* Ga₂Ni₇La₃ in R-3m: r2SCAN meta-GGA ΔHf -0.39 eV per atom
* TiPdS₂ in R-3m: r2SCAN meta-GGA ΔHf -1.05 eV per atom
* MgYLa₃ in C2/m: r2SCAN meta-GGA ΔHf -0.03 eV per atom
* AgCu₇ in Cmmm: r2SCAN meta-GGA ΔHf 0.06 eV per atom
* YCeNa₂F₈ in I-4m2: r2SCAN+U ΔHf -3.98 eV per atom
* Ga₃Ir₂Ni in P4/mmm: r2SCAN meta-GGA ΔHf -0.40 eV per atom
* AlGaV₆ in Pm-3: r2SCAN meta-GGA ΔHf -0.22 eV per atom
* Ir₃PaBa₄O₁₂ in R-3m: r2SCAN meta-GGA ΔHf -2.39 eV per atom
* Ga₂TlCsBr₈ in R-3: r2SCAN+rVV10 ΔHf -1.20 eV per atom
* CeCaK₂F₈ in I-4m2: r2SCAN meta-GGA ΔHf -3.77 eV per atom
* Th4Cm3O14 in C2/m: r2SCAN meta-GGA ΔHf -3.67 eV per atom
* AlSr₂BaO in P4/mmm: r2SCAN+rVV10 ΔHf -1.27 eV per atom
* HgO2 in Pbca: r2SCAN+rVV10 ΔHf -0.02 eV per atom
* Cu₂CaTl₃F₉ in P-3m1: r2SCAN meta-GGA ΔHf -2.33 eV per atom
* Mn₂CuTlCl₈ in P-3: r2SCAN+U+rVV10 ΔHf -1.14 eV per atom
* NbK₃O₃S in P2₁/m: r2SCAN meta-GGA ΔHf -2.19 eV per atom